Within TASK, a Si vacancy near the interface of SiO2 on Si(001) under 1.5% biaxial tension (7.6 Å into Si from interface 1, 4-fold Si-coordinated site) (remark: one site in one model; shallow levels aren't counted) is found to have a thermodynamically stable charge state with the Fermi level at the Si valence band maximum of 0.00 e and a q at EF = E_CBM of Si of -1 e.